Calculated properties

NH4Ga(NH3)F4 (space group C2/m)
functional: r2SCAN+rVV10
calculated direct band gap: 6.16 eV

Mo2Gd2O7 (space group I41/a)
functional: HSE
calculated direct band gap: 1.40 eV

ErHoNa2S4 (space group P2/m)
functional: HSE
remark: 4f levels left out
calculated direct band gap: 3.23 eV

CaRbBr2F (space group P4/mmm)
functional: HSE
calculated direct band gap: 5.85 eV
calculated electronic band gap E_g with SOC included: 5.82 eV